Simulation summary

Al₂BaO₈Ti₂ [P3̄, #147] by DFT-PBEsol -> second-order elastic constant C33 100.6 GPa, second-order elastic constant C44 23.72 GPa, Poisson's ratio ν_H in the Hill approximation 0.338, longitudinal wave speed c_L in a polycrystal 5.894 km s⁻¹, v_t (polycrystal) 2.915 km s⁻¹, Debye characteristic temperature from elastic data 385.1 K